Simulation summary

regular Hf atom (as a self-trapping site) near the interface of amorphous HfO2 on amorphous In3GaZn2O8, within a-HfO2, 4.0 Å beyond interface 2, first shell of 5 O by HISS (remark: one site in one model; shallow levels aren't counted) → stable charge across the gap of amorphous In3GaZn2O8 0.00 e
Zn-on-Al substitutional defect near the amorphous Al2O3/amorphous In3GaZn2O8 heterointerface, within a-Al2O3, 0.7 Å beyond interface 2, first shell of 5 O by TASK (remark: one site in one model; shallow levels aren't counted) → stable charge across the gap of amorphous In3GaZn2O8 -1 e